DFT results

ZrSnPtSeS5 (Cm) was studied in r²SCAN+rVV10, where its conduction-band effective mass equals 0.89 m_0.

Within HSE06, Se substituting for C in CV2 (P-3m1) (1 in 9) is found to have a N(E) within ~0.4 eV of EF of 0.414 states/eV per atom.